Q: What does RPBE give for vacancy-assisted diffusion of substitutional Co on Au sites in face-centered cubic Au (path: the lowest for long-range travel) (remark: a rival form or path lies close; the same calculation in PBEsol missed its lab check)?
A: The lowest eigenvalue of the saddle-point elastic dipole tensor relative to the orientation-averaged ground state (positive for lattice expansion) is 1.2 eV, the middle principal value of the elastic dipole difference between the transition state and the orientational average of the ground state, positive for expansion is 2.0 eV and the highest principal value of the activation elastic dipole tensor (saddle point minus orientation-averaged ground state, positive for expansion) is 5.3 eV.